Relaxed structures from a DFT study of interstitial C near the interface of Si4O5N2 on Si(001)

They can include metastable forms and reference structures, such as a clean host or a free molecule. Learned potentials proposed many of the starting structures, and made any amorphous part.

A periodic cell (CH6N22O54Si154, charge +2), relaxed in r2SCAN:
237
Lattice="11.5491 0 0 0 11.5491 0 -0.5436 -0.5228 28.8671" pbc="T T T"
O 11.219 7.502 0.117
O 3.273 11.349 0.342
O 0.389 11.466 0.281
Si 9.362 3.859 0.55
Si 1.306 8.217 0.517
Si 10.289 11.494 0.466
Si 2.288 3.542 0.618
O 5.17 5.979 0.561
Si 4.309 7.354 0.6
Si 4.923 11.23 0.627
Si 5.275 3.263 0.828
C 2.525 6.967 0.86
Si 9.596 7.534 1.032
Si 1.82 11.467 1.111
Si 9.562 1.825 1.817
O 5.122 8.002 1.865
Si 5.572 5.238 2.009
Si 2.044 5.583 1.967
Si 9.539 9.662 1.964
Si 5.501 1.431 2.135
Si 9.521 5.556 2.189
Si 5.391 9.581 2.25
Si 1.845 1.903 2.278
Si 1.631 9.565 2.418
Si 7.59 1.712 3.258
Si 7.526 9.597 3.315
Si 11.347 1.899 3.419
Si 0.011 5.622 3.357
Si 7.495 5.631 3.363
Si 3.791 5.524 3.542
Si 3.718 1.709 3.633
Si 11.228 9.563 3.614
Si 3.589 9.543 3.72
Si 7.538 3.667 4.696
Si 7.511 7.605 4.688
Si 11.431 3.775 4.83
Si 11.372 7.527 4.803
Si 7.551 11.442 4.769
Si 11.325 -0.013 4.859
Si 3.731 3.662 4.935
Si 3.68 7.497 4.87
Si 3.587 11.427 5.043
Si 9.447 3.733 6.131
Si 9.417 7.54 6.122
Si 9.419 -0.086 6.204
Si 1.77 3.693 6.238
Si 5.691 3.681 6.2
Si 1.737 7.543 6.195
Si 5.644 7.568 6.161
Si 5.633 11.412 6.186
Si 1.649 -0.088 6.287
Si 5.644 5.638 7.533
Si 9.421 5.642 7.531
Si 1.713 9.485 7.546
Si 5.621 9.485 7.539
Si 9.452 9.486 7.502
Si 1.726 1.806 7.633
Si 5.635 1.765 7.563
Si 9.442 1.826 7.557
Si 1.742 5.636 7.581
Si 3.697 1.77 8.913
Si 7.534 1.778 8.935
Si 3.703 5.645 8.909
Si 7.533 5.644 8.935
Si 11.352 5.637 8.925
Si 3.662 9.503 8.87
Si 7.544 9.493 8.898
Si 11.358 9.491 8.904
Si 11.353 1.79 8.954
Si -0.17 -0.151 10.306
Si 3.673 -0.153 10.277
Si 7.533 -0.148 10.304
Si -0.183 3.703 10.293
Si 3.688 3.691 10.255
Si 7.508 3.698 10.267
Si -0.171 7.591 10.269
Si 3.666 7.604 10.251
Si 7.533 7.591 10.271
Si 1.772 3.666 11.63
Si 5.597 3.702 11.632
Si 9.429 3.655 11.613
Si 9.465 7.613 11.624
Si 5.591 7.668 11.609
Si 1.772 -0.162 11.68
Si 5.58 -0.151 11.656
Si 9.461 -0.151 11.675
Si 1.753 7.568 11.651
Si 9.477 5.623 12.838
Si 5.533 5.706 12.85
Si 5.567 1.771 13.011
Si 9.443 1.766 13.046
Si 1.759 5.596 12.956
Si 1.752 1.763 13.053
Si 1.812 9.47 13.073
Si 5.623 9.532 13.106
Si 9.453 9.5 13.068
Si 7.517 5.785 14.05
Si -0.212 5.445 14.245
Si 3.695 5.681 14.314
Si -0.18 1.712 14.437
Si 7.487 1.729 14.383
Si 3.681 1.815 14.438
Si -0.146 9.425 14.395
Si 3.721 9.465 14.527
Si 7.563 9.63 14.515
Si 7.326 3.864 15.284
Si -0.12 7.368 15.524
Si 7.529 7.557 15.597
Si 3.619 3.811 15.744
Si -0.174 -0.235 15.806
Si 3.746 -0.099 15.818
Si -0.255 3.619 15.825
Si 3.741 7.481 15.877
Si 7.63 -0.012 16.054
Si 9.073 3.862 16.749
Si 5.63 4.448 16.812
Si 9.491 7.088 16.78
Si 1.689 6.886 16.931
Si 1.758 0.178 17.027
H 1.735 1.677 17.027
Si 5.785 6.803 16.966
Si 1.713 4.374 17.067
Si 5.592 -0.047 17.321
N 9.288 5.431 17.41
Si 9.693 -0.039 17.48
O 8.313 2.759 17.77
O 1.374 7.85 18.228
O 5.379 10.106 18.219
N 5.665 1.341 18.429
O 6.056 3.949 18.351
N 9.774 7.634 18.418
O 10.258 1.125 18.521
O 1.996 3.703 18.544
O 6.288 6.97 18.523
O 9.469 10.235 18.46
Si 6.916 2.592 18.61
Si 9.706 6.005 18.951
Si 1.861 -0.055 19.365
O 11.142 5.436 19.445
Si 9.389 8.938 19.427
N 3.576 -0.109 19.62
O 3.426 8.662 19.565
Si 4.443 9.932 19.565
Si 1.817 8.374 19.688
Si 4.558 1.315 19.796
N 1.061 1.486 19.949
Si 7.144 7.055 19.902
Si 10.882 1.33 20.028
Si 1.944 3.034 20.027
N 7.808 8.655 20.031
O 7.432 2.3 20.107
N 8.496 5.917 20.136
N 1.196 9.991 20.051
N 3.506 2.524 20.571
O 1.364 7.097 20.674
O 7.577 -0.32 20.833
Si 0.461 5.691 20.798
O 10.38 9.028 20.762
O 5.423 9.693 20.831
O 10.605 -0.001 20.894
O 10.163 2.512 20.885
O 1.349 4.295 20.964
H 6.163 6.824 20.963
Si 7.028 9.73 21.094
Si 7.071 1.173 21.241
Si -0.098 10.203 21.168
N 5.39 1.153 21.345
Si 9.034 5.633 21.735
N 10.773 5.842 22.022
H 2.913 0.538 22.096
Si 3.906 1.615 22.076
Si 9.276 2.669 22.258
O 8.645 4.154 22.255
O 8.023 1.647 22.459
O 8.148 6.675 22.61
O 7.338 9.25 22.63
O 0.546 10.404 22.657
O 5.69 7.404 23.425
Si 7.273 7.802 23.353
O 10.211 2.445 23.552
H 1.482 4.995 23.648
O 4.003 2.038 23.653
Si 11.006 6.187 23.69
O 10.79 7.794 23.931
Si 1.033 10.906 24.14
N 0.921 5.519 24.307
O 2.536 -0.057 24.361
H 7.151 4.361 24.402
O 3.268 8.034 24.355
O 9.747 5.573 24.537
O 0.072 0.547 24.653
Si 4.745 7.467 24.733
Si 3.614 1.033 24.909
Si 10.498 1.664 24.927
N 7.873 7.738 24.974
N 0.9 9.473 25.073
N 7.195 4.936 25.233
Si 10.907 8.78 25.212
O 4.921 0.237 25.447
O 4.666 5.982 25.422
Si 8.446 6.088 25.352
O 9.798 9.936 25.382
Si 2.219 8.507 25.523
O 9.197 0.93 25.57
N 5.392 8.536 25.922
O 11.003 2.771 25.986
Si 1.436 5.568 25.954
N 7.271 10.52 26.037
O 3.075 1.957 26.128
Si 7.07 8.804 26.086
Si 5.814 5.133 26.223
Si 8.897 11.021 26.201
O 1.861 7.099 26.274
O 2.553 4.483 26.4
O 10.873 7.88 26.557
O 2.976 9.444 26.59
Si 5.927 -0.129 26.676
N 5.173 3.652 26.813
Si 3.473 3.281 26.997
N 0.075 5.25 26.982
N 8.937 6.132 27.011
Si 4.404 9.049 27.214
O 6.504 1.238 27.339
Si -0.332 3.609 27.33
Si 10.541 6.507 27.31
O 6.372 6.034 27.488
O 7.511 8.382 27.608
O 9.235 11.024 27.8
Si 6.149 2.717 27.929
N 5.094 10.477 27.913
Si 7.709 6.806 27.992
O 0.813 2.848 28.169
H 0.955 8.549 28.209
O 4.085 7.859 28.265
O 7.523 3.42 28.424
O 9.999 3.627 28.363
N 3.275 2.948 28.72

A periodic cell (CH6N22O54Si154, charge -2), relaxed in r2SCAN:
237
Lattice="11.5491 0 0 0 11.5491 0 -0.5436 -0.5228 28.8671" pbc="T T T"
O 10.925 7.297 0.138
O 0.39 11.434 0.271
O 3.31 11.384 0.302
Si 9.306 3.817 0.52
Si 10.305 11.423 0.509
O 5.447 6.011 0.554
Si 4.941 11.256 0.622
Si 4.741 7.468 0.655
Si 5.287 3.207 0.77
Si 2.401 3.794 0.829
Si 9.486 7.462 0.992
Si 1.844 11.407 1.122
Si 2.498 7.183 1.156
Si 9.548 1.783 1.805
C 2.589 5.328 1.839
O 5.739 8.098 1.77
Si 5.733 5.134 1.953
Si 9.555 9.585 1.964
Si 5.481 1.429 2.151
Si 1.852 1.915 2.208
Si 9.353 5.506 2.167
Si 1.808 9.339 2.166
Si 5.533 9.661 2.273
Si 1.544 6.222 3.127
Si 7.579 1.706 3.266
Si 3.852 5.332 3.275
Si 11.36 1.848 3.387
Si 7.458 5.587 3.442
Si 7.61 9.657 3.391
Si 11.383 9.405 3.452
Si 3.666 1.635 3.629
Si 3.615 9.454 3.628
Si 11.049 5.553 3.714
Si 3.528 7.312 4.636
Si 7.484 3.625 4.74
Si 7.445 7.614 4.705
Si 11.376 11.408 4.729
Si 7.581 -0.077 4.829
Si 3.684 3.616 4.853
Si 11.278 3.609 4.93
Si 11.196 7.559 4.918
Si 3.621 11.315 4.985
Si 1.682 7.482 6.117
Si 5.494 7.542 6.065
Si 9.347 3.644 6.228
Si 1.722 3.684 6.183
Si 5.608 3.659 6.185
Si 9.281 7.595 6.217
Si 1.664 11.395 6.221
Si 5.622 11.382 6.192
Si 9.489 11.426 6.178
Si 1.708 5.614 7.542
Si 5.605 5.642 7.493
Si 9.375 5.627 7.541
Si 1.69 9.432 7.506
Si 5.578 9.432 7.516
Si 5.592 1.741 7.557
Si 9.415 1.745 7.606
Si 1.713 1.765 7.561
Si 9.381 9.514 7.565
Si 3.654 1.741 8.896
Si 7.485 1.723 8.947
Si 11.361 1.761 8.939
Si 3.665 5.628 8.88
Si 7.477 5.626 8.925
Si 11.329 5.618 8.908
Si 3.624 9.489 8.851
Si 7.469 9.502 8.927
Si 11.341 9.476 8.893
Si 3.664 3.673 10.232
Si 3.639 7.584 10.226
Si -0.187 -0.173 10.301
Si 3.644 -0.177 10.266
Si 7.479 -0.171 10.345
Si -0.192 3.683 10.275
Si 7.487 3.671 10.25
Si -0.191 7.575 10.259
Si 7.503 7.575 10.267
Si 9.413 3.636 11.594
Si 1.756 3.656 11.618
Si 5.573 3.68 11.614
Si 1.734 7.558 11.637
Si 9.442 7.605 11.612
Si 5.556 7.658 11.592
Si 1.751 -0.173 11.678
Si 5.528 -0.16 11.678
Si 9.438 -0.156 11.674
Si 9.467 5.609 12.823
Si 5.524 5.694 12.835
Si 1.748 5.587 12.948
Si 5.546 1.764 13.022
Si 1.74 1.755 13.052
Si 9.428 1.762 13.05
Si 1.793 9.462 13.074
Si 5.599 9.514 13.112
Si 9.439 9.495 13.07
Si 7.504 5.774 14.032
Si -0.223 5.444 14.233
Si 3.687 5.673 14.305
Si -0.193 1.718 14.431
Si 7.471 1.732 14.383
Si 3.663 1.819 14.439
Si -0.161 9.43 14.399
Si 3.701 9.46 14.529
Si 7.546 9.628 14.512
Si 7.325 3.864 15.29
Si -0.125 7.367 15.519
Si 7.526 7.549 15.583
Si -0.187 -0.222 15.815
Si 3.739 -0.096 15.818
Si -0.262 3.622 15.825
Si 3.611 3.812 15.752
Si 3.732 7.474 15.87
Si 7.632 -0.011 16.055
Si 9.074 3.869 16.74
Si 5.625 4.449 16.808
Si 9.488 7.092 16.765
Si 5.783 6.8 16.947
Si 1.685 6.881 16.92
Si 1.752 0.185 17.027
H 1.731 1.684 17.057
Si 1.703 4.375 17.064
Si 5.595 -0.032 17.306
N 9.292 5.436 17.412
Si 9.691 -0.012 17.497
O 8.322 2.772 17.788
O 1.38 7.853 18.226
O 5.379 10.12 18.214
N 5.675 1.347 18.444
O 6.054 3.958 18.361
N 9.783 7.64 18.412
O 6.3 6.984 18.508
O 9.501 10.25 18.479
O 10.243 1.134 18.584
Si 6.922 2.608 18.616
O 1.986 3.713 18.557
Si 9.713 6.013 18.941
Si 1.861 -0.047 19.36
Si 9.407 8.941 19.42
O 11.145 5.446 19.457
N 3.578 -0.096 19.627
O 3.434 8.673 19.566
Si 4.446 9.948 19.553
Si 1.824 8.379 19.679
Si 4.564 1.326 19.802
Si 7.155 7.07 19.883
N 1.064 1.489 19.975
Si 1.94 3.042 20.035
N 7.817 8.675 20.014
Si 10.887 1.324 20.08
O 7.436 2.331 20.121
N 8.502 5.928 20.125
N 1.204 9.992 20.05
N 3.504 2.532 20.578
O 1.378 7.105 20.674
O 7.584 -0.287 20.82
Si 0.459 5.709 20.812
O 10.395 9.017 20.763
O 5.433 9.719 20.815
O 10.627 -0.015 20.94
H 6.161 6.845 20.933
O 10.2 2.492 20.983
O 1.343 4.304 20.978
Si 7.038 9.757 21.07
Si -0.077 10.182 21.185
Si 7.082 1.203 21.252
N 5.398 1.177 21.357
Si 9.033 5.657 21.733
N 10.769 5.887 22.025
H 2.935 0.524 22.091
Si 3.904 1.622 22.082
O 8.648 4.168 22.238
Si 9.29 2.691 22.338
O 8.031 1.662 22.483
O 8.108 6.71 22.544
O 7.341 9.286 22.602
O 0.584 10.344 22.666
Si 7.242 7.83 23.313
O 5.65 7.458 23.351
O 3.962 2.066 23.649
O 10.17 2.528 23.681
H 1.367 4.843 23.683
Si 10.987 6.184 23.716
O 10.817 7.771 24.064
Si 1.033 10.892 24.155
H 7.128 4.372 24.296
N 0.896 5.494 24.296
O 3.234 8.099 24.337
O 2.532 -0.051 24.36
O 9.668 5.555 24.439
O 0.064 0.562 24.563
Si 4.719 7.523 24.679
Si 3.595 1.055 24.92
N 7.852 7.759 24.906
Si 10.562 1.694 25.019
N 7.134 4.959 25.117
N 0.9 9.501 25.133
O 4.614 6.019 25.319
Si 8.401 6.096 25.302
Si 10.922 8.781 25.341
O 4.923 0.269 25.402
O 9.812 9.948 25.413
Si 2.216 8.514 25.559
O 9.276 0.953 25.669
N 5.392 8.62 25.816
Si 1.368 5.566 25.963
Si 7.075 8.838 26.023
N 7.293 10.557 25.981
O 3.041 1.968 26.13
O -0.323 2.694 26.1
Si 5.755 5.142 26.116
O 1.829 7.094 26.238
Si 8.916 11.029 26.253
O 2.491 4.483 26.401
Si 5.952 -0.089 26.63
N 5.128 3.671 26.742
O 10.891 7.949 26.717
O 2.989 9.398 26.652
N -0.025 5.285 26.928
N 8.881 6.174 26.921
Si 3.434 3.301 27.021
O 6.562 1.297 27.203
Si 4.477 9.096 27.185
O 6.318 6.074 27.324
Si -0.323 3.661 27.413
Si 10.465 6.537 27.405
O 7.473 8.397 27.538
O 9.199 10.974 27.843
Si 6.121 2.729 27.859
Si 7.637 6.806 27.932
N 5.126 10.543 27.872
O 9.864 3.513 28.222
O 4.371 7.862 28.202
O 7.45 3.462 28.409
O 0.782 3.221 28.47
N 3.274 2.994 28.72
H 1.297 6.533 28.715

A periodic cell (CH6N22O54Si154, charge -1, net moment 1 μB), relaxed in r2SCAN:
237
Lattice="11.5491 0 0 0 11.5491 0 -0.5436 -0.5228 28.8671" pbc="T T T"
O 10.872 7.283 0.119
O 0.416 11.34 0.32
O 3.331 11.379 0.39
Si 9.121 3.78 0.505
Si 10.322 11.405 0.535
O 5.265 5.943 0.732
Si 4.635 7.448 0.706
Si 4.967 11.262 0.679
Si 2.278 3.578 0.758
Si 9.441 7.425 0.99
Si 2.328 7.519 1.065
Si 1.857 11.363 1.173
Si 4.813 3.216 1.74
Si 9.593 1.782 1.824
O 5.591 8.075 1.869
Si 9.567 9.55 1.98
Si 1.87 5.494 2.142
Si 9.4 5.468 2.182
Si 1.873 1.827 2.289
Si 5.542 5.295 2.26
Si 5.546 9.663 2.329
Si 5.683 1.245 2.377
Si 1.857 9.397 2.385
Si 7.732 1.66 3.396
Si 11.383 1.822 3.439
Si 11.418 5.536 3.432
Si 7.644 9.643 3.43
Si 7.498 5.619 3.505
Si 11.368 9.42 3.525
Si 3.683 5.634 3.64
Si 3.734 1.674 3.672
Si 3.7 9.572 3.786
Si 7.556 3.635 4.791
Si 11.362 7.47 4.836
Si 7.557 7.62 4.773
Si 11.379 11.411 4.812
Si 3.736 3.673 4.934
Si 11.394 3.68 4.873
Si 7.67 11.429 4.918
Si 3.705 7.558 4.978
Si 3.661 11.429 5.133
Si 1.772 3.664 6.244
Si 5.674 3.653 6.24
Si 9.459 3.681 6.214
Si 1.727 7.533 6.24
Si 9.448 7.534 6.203
Si 5.678 7.559 6.234
Si 1.673 11.401 6.296
Si 5.701 11.397 6.263
Si 9.543 11.381 6.281
Si 5.655 1.748 7.617
Si 1.737 1.766 7.628
Si 9.489 1.767 7.608
Si 1.762 5.607 7.597
Si 5.672 5.611 7.574
Si 9.45 5.615 7.579
Si 9.491 9.446 7.601
Si 1.702 9.46 7.59
Si 5.656 9.47 7.603
Si 3.698 1.738 8.929
Si 3.716 5.621 8.931
Si 3.666 9.481 8.891
Si 7.562 1.742 8.967
Si -0.157 1.767 8.992
Si -0.168 5.618 8.957
Si 7.554 5.617 8.973
Si -0.164 9.469 8.985
Si 7.566 9.473 8.963
Si 3.672 -0.179 10.296
Si -0.156 3.685 10.319
Si 3.7 3.663 10.269
Si 7.539 3.668 10.292
Si -0.149 7.562 10.317
Si 3.674 7.584 10.271
Si 7.549 7.562 10.313
Si -0.155 -0.163 10.354
Si 7.543 -0.168 10.351
Si 1.791 3.648 11.65
Si 9.451 3.636 11.632
Si 5.61 3.673 11.637
Si 5.593 7.648 11.625
Si 1.785 -0.175 11.71
Si 5.574 -0.169 11.674
Si 9.471 -0.157 11.71
Si 1.771 7.546 11.683
Si 9.48 7.591 11.654
Si 9.489 5.601 12.857
Si 5.542 5.683 12.854
Si 5.568 1.749 13.025
Si 1.773 5.573 12.977
Si 1.761 1.751 13.074
Si 9.451 1.759 13.071
Si 1.813 9.456 13.094
Si 5.623 9.516 13.119
Si 9.461 9.486 13.087
Si 7.519 5.769 14.043
Si -0.202 5.433 14.252
Si 3.705 5.659 14.32
Si -0.175 1.709 14.446
Si 7.484 1.719 14.384
Si 3.684 1.809 14.449
Si -0.145 9.421 14.412
Si 3.719 9.453 14.531
Si 7.565 9.62 14.516
Si 7.322 3.853 15.278
Si -0.126 7.36 15.526
Si 7.524 7.546 15.586
Si -0.187 -0.23 15.818
Si 3.735 -0.11 15.816
Si -0.256 3.613 15.833
Si 3.617 3.799 15.762
Si 3.729 7.469 15.868
Si 7.632 -0.022 16.052
Si 9.071 3.856 16.723
Si 5.628 4.445 16.8
Si 9.48 7.078 16.761
Si 5.767 6.797 16.933
Si 1.681 6.879 16.922
Si 1.746 0.178 17.022
H 1.743 1.677 17.042
Si 1.699 4.376 17.06
Si 5.59 -0.052 17.285
N 9.266 5.423 17.394
Si 9.678 -0.031 17.487
O 8.317 2.751 17.752
O 1.366 7.855 18.216
O 5.373 10.109 18.201
O 6.063 3.96 18.348
N 5.659 1.354 18.379
N 9.755 7.621 18.404
O 1.96 3.717 18.549
O 6.241 6.988 18.496
O 9.473 10.227 18.453
O 10.224 1.118 18.562
Si 6.918 2.598 18.58
Si 9.665 5.994 18.933
Si 1.832 -0.052 19.352
O 11.1 5.422 19.433
Si 9.369 8.925 19.404
Si 4.424 9.943 19.534
N 3.556 -0.099 19.572
O 3.408 8.67 19.559
Si 4.542 1.327 19.726
Si 1.798 8.376 19.676
Si 7.099 7.064 19.869
N 1.034 1.487 19.958
Si 1.907 3.041 20.023
N 7.779 8.66 19.993
N 1.176 9.99 20.045
Si 10.858 1.32 20.064
O 7.436 2.31 20.076
N 8.431 5.909 20.096
N 3.484 2.524 20.525
O 1.332 7.097 20.656
O 10.354 9.009 20.74
O 7.579 -0.303 20.772
Si 0.405 5.704 20.792
O 5.406 9.72 20.8
O 10.597 -0.018 20.923
O 10.158 2.492 20.95
H 6.1 6.847 20.916
O 1.292 4.297 20.965
Si 7.013 9.753 21.046
Si 7.064 1.182 21.199
Si -0.122 10.171 21.167
N 5.382 1.147 21.261
Si 8.951 5.655 21.708
H 2.899 0.503 22.007
Si 3.896 1.576 21.996
N 10.68 5.922 21.967
O 8.6 4.161 22.222
Si 9.242 2.681 22.304
O 7.985 1.649 22.445
O 8.028 6.713 22.525
O 7.32 9.302 22.581
O 0.506 10.299 22.659
O 5.589 7.524 23.347
Si 7.189 7.855 23.305
O 4.038 1.957 23.56
O 10.128 2.49 23.637
Si 10.876 6.272 23.642
H 1.113 4.797 23.669
O 10.713 7.854 23.992
Si 0.984 10.858 24.128
O 2.516 -0.152 24.24
N 0.764 5.579 24.207
H 7.077 4.417 24.25
O 9.597 5.617 24.406
O 3.176 8.137 24.361
O 0.044 0.549 24.555
Si 4.665 7.569 24.68
Si 3.574 0.955 24.794
N 7.789 7.792 24.906
Si 10.507 1.665 24.983
N 7.08 5 25.074
N 0.842 9.499 25.152
O 4.576 6.068 25.314
Si 8.337 6.13 25.285
Si 10.853 8.788 25.323
O 4.849 0.198 25.429
O 9.746 9.948 25.442
O 9.218 0.938 25.647
Si 2.146 8.5 25.585
N 5.333 8.642 25.843
O 2.904 1.948 25.854
Si 1.213 5.566 25.866
O 2.377 4.475 26.012
Si 7.016 8.853 26.048
O -0.435 2.698 26.058
Si 5.704 5.151 26.07
N 7.241 10.576 26.063
O 1.718 7.065 26.202
Si 8.873 11.036 26.285
Si 3.303 3.324 26.643
N 5.035 3.663 26.564
Si 5.862 -0.102 26.684
O 10.818 7.892 26.658
O 2.912 9.311 26.745
N 8.807 6.162 26.91
N -0.088 5.222 26.957
Si 4.425 9.051 27.238
O 6.339 1.309 27.318
Si -0.512 3.594 27.416
O 6.253 5.975 27.373
Si 10.399 6.5 27.386
O 7.395 8.358 27.553
Si 5.787 2.749 27.863
Si 7.565 6.766 27.935
N 5.072 10.5 27.92
O 9.221 10.998 27.87
O 9.552 3.502 28.075
O 4.402 7.797 28.246
C 3.131 2.983 28.406
O 0.475 3.003 28.52
H 1.238 7.192 28.576
O 7.052 3.328 28.717
N 4.389 2.594 28.863

A periodic cell (CH6N22O54Si154, charge -1, net moment 1 μB), relaxed in r2SCAN:
237
Lattice="11.5491 0 0 0 11.5491 0 -0.5436 -0.5228 28.8671" pbc="T T T"
O 10.936 7.292 0.14
O 0.398 11.413 0.292
O 3.319 11.373 0.306
Si 9.31 3.819 0.515
Si 10.309 11.418 0.511
O 5.461 6.012 0.552
Si 4.778 7.478 0.629
Si 4.954 11.259 0.617
Si 5.266 3.219 0.772
Si 2.379 3.817 0.818
Si 9.493 7.458 0.987
Si 2.532 7.221 1.08
Si 1.857 11.392 1.122
Si 9.555 1.786 1.802
C 2.541 5.393 1.817
O 5.74 8.095 1.782
Si 5.702 5.145 1.964
Si 9.56 9.576 1.966
Si 5.482 1.436 2.147
Si 1.854 1.92 2.208
Si 9.352 5.504 2.171
Si 1.822 9.305 2.183
Si 5.545 9.663 2.272
Si 1.474 6.284 3.074
Si 7.582 1.709 3.263
Si 3.809 5.39 3.275
Si 11.364 1.847 3.39
Si 7.447 5.585 3.439
Si 7.617 9.656 3.393
Si 11.384 9.383 3.458
Si 3.67 1.652 3.628
Si 3.63 9.466 3.636
Si 11.03 5.53 3.735
Si 7.486 3.625 4.742
Si 3.552 7.348 4.679
Si 7.45 7.612 4.707
Si 11.378 11.401 4.727
Si 7.581 -0.075 4.825
Si 3.672 3.643 4.842
Si 11.198 7.545 4.931
Si 11.283 3.592 4.951
Si 3.62 11.334 4.987
Si 1.684 7.487 6.139
Si 5.516 7.536 6.086
Si 9.345 3.64 6.239
Si 1.726 3.677 6.203
Si 5.6 3.668 6.18
Si 9.283 7.591 6.228
Si 1.663 11.396 6.222
Si 5.625 11.387 6.189
Si 9.487 11.423 6.175
Si 5.609 5.635 7.505
Si 1.688 9.436 7.509
Si 5.578 9.439 7.515
Si 5.586 1.745 7.552
Si 9.413 1.739 7.608
Si 1.711 1.759 7.572
Si 1.71 5.612 7.56
Si 9.374 5.624 7.55
Si 9.378 9.514 7.568
Si 3.654 1.738 8.9
Si 7.48 1.72 8.944
Si 11.357 1.759 8.944
Si 3.67 5.624 8.89
Si 7.48 5.621 8.935
Si 11.325 5.617 8.916
Si 3.622 9.486 8.851
Si 7.466 9.498 8.929
Si 11.338 9.472 8.894
Si 3.664 3.668 10.239
Si 3.639 7.587 10.236
Si -0.188 -0.175 10.305
Si 3.639 -0.18 10.27
Si 7.467 -0.17 10.347
Si -0.194 3.679 10.28
Si 7.488 3.665 10.256
Si -0.193 7.575 10.264
Si 7.501 7.573 10.273
Si 9.412 3.631 11.598
Si 1.755 3.652 11.622
Si 5.573 3.675 11.62
Si 1.731 7.555 11.647
Si 9.441 7.598 11.618
Si 5.557 7.654 11.604
Si 1.748 -0.178 11.681
Si 5.523 -0.164 11.682
Si 9.432 -0.162 11.671
Si 9.465 5.603 12.828
Si 5.521 5.687 12.84
Si 5.542 1.759 13.024
Si 9.427 1.754 13.047
Si 1.746 5.58 12.953
Si 1.736 1.752 13.052
Si 1.791 9.459 13.079
Si 5.594 9.514 13.116
Si 9.435 9.489 13.068
Si 7.503 5.768 14.034
Si -0.225 5.435 14.237
Si 3.684 5.667 14.307
Si -0.195 1.708 14.432
Si 7.469 1.722 14.38
Si 3.658 1.814 14.442
Si -0.166 9.423 14.4
Si 3.699 9.454 14.535
Si 7.546 9.622 14.513
Si 7.324 3.857 15.287
Si -0.129 7.36 15.52
Si 7.526 7.543 15.585
Si -0.187 -0.229 15.817
Si 3.736 -0.1 15.822
Si -0.265 3.612 15.828
Si 3.608 3.806 15.755
Si 3.731 7.467 15.874
Si 7.627 -0.014 16.06
Si 9.07 3.859 16.742
Si 5.624 4.441 16.808
Si 9.487 7.081 16.768
Si 1.681 6.875 16.924
Si 1.75 0.179 17.031
H 1.729 1.677 17.049
Si 5.782 6.795 16.95
Si 1.699 4.368 17.067
Si 5.59 -0.037 17.311
N 9.29 5.427 17.411
Si 9.69 -0.023 17.498
O 8.315 2.76 17.781
O 1.377 7.85 18.224
O 5.375 10.112 18.209
N 5.671 1.343 18.442
O 6.052 3.953 18.357
N 9.782 7.632 18.409
O 6.296 6.977 18.507
O 9.498 10.238 18.472
O 10.241 1.126 18.576
Si 6.919 2.601 18.617
O 1.982 3.703 18.555
Si 9.711 6.004 18.942
Si 1.86 -0.053 19.365
Si 9.405 8.933 19.421
O 11.145 5.439 19.453
N 3.577 -0.102 19.624
O 3.433 8.666 19.56
Si 4.443 9.941 19.553
Si 1.823 8.373 19.679
Si 4.561 1.321 19.804
Si 7.152 7.064 19.885
N 1.061 1.482 19.971
Si 1.936 3.036 20.036
N 7.815 8.669 20.011
N 1.202 9.986 20.05
Si 10.884 1.317 20.076
O 7.434 2.328 20.12
N 8.498 5.921 20.123
N 3.501 2.527 20.576
O 1.377 7.098 20.669
O 7.581 -0.289 20.81
Si 0.458 5.703 20.81
O 10.394 9.01 20.761
O 5.432 9.713 20.812
O 10.623 -0.023 20.933
H 6.156 6.838 20.932
O 10.195 2.487 20.974
O 1.339 4.297 20.976
Si 7.037 9.755 21.066
Si -0.079 10.177 21.185
Si 7.08 1.198 21.252
N 5.396 1.173 21.356
Si 9.031 5.653 21.732
N 10.767 5.886 22.021
H 2.934 0.524 22.094
Si 3.903 1.622 22.083
O 8.647 4.164 22.235
Si 9.288 2.686 22.332
O 8.031 1.656 22.481
O 8.111 6.71 22.542
O 7.345 9.289 22.598
O 0.585 10.346 22.664
O 5.656 7.458 23.346
Si 7.247 7.833 23.308
O 3.962 2.07 23.649
O 10.173 2.525 23.672
H 1.344 4.811 23.683
Si 10.988 6.183 23.711
O 10.825 7.768 24.072
Si 1.04 10.895 24.152
H 7.128 4.377 24.298
N 0.896 5.489 24.285
O 3.242 8.111 24.333
O 2.541 -0.051 24.364
O 9.669 5.554 24.435
O 0.073 0.565 24.562
Si 4.726 7.534 24.672
Si 3.601 1.059 24.92
N 7.858 7.765 24.902
Si 10.57 1.697 25.01
N 7.135 4.964 25.119
N 0.907 9.506 25.133
O 4.617 6.036 25.327
Si 8.405 6.101 25.298
Si 10.93 8.784 25.342
O 4.935 0.283 25.404
O 9.819 9.951 25.413
Si 2.222 8.518 25.553
O 9.288 0.96 25.675
N 5.404 8.64 25.801
Si 1.367 5.567 25.949
Si 7.086 8.85 26.017
N 7.304 10.57 25.987
O 3.048 1.968 26.135
O -0.316 2.705 26.086
Si 5.757 5.152 26.116
O 1.828 7.094 26.221
Si 8.93 11.035 26.253
O 2.488 4.485 26.396
Si 5.964 -0.072 26.63
N 5.126 3.683 26.748
O 10.899 7.961 26.726
O 2.993 9.389 26.661
N -0.022 5.291 26.924
N 8.888 6.182 26.918
Si 3.432 3.308 27.016
O 6.566 1.312 27.219
Si 4.493 9.113 27.17
O 6.325 6.078 27.328
Si -0.335 3.669 27.398
Si 10.471 6.545 27.401
O 7.479 8.405 27.535
O 9.216 10.975 27.846
Si 6.113 2.744 27.867
Si 7.645 6.814 27.925
N 5.132 10.559 27.868
O 9.843 3.513 28.195
O 4.428 7.881 28.195
O 7.43 3.478 28.447
O 0.754 3.223 28.474
H 1.329 6.592 28.64
N 3.256 3.014 28.721
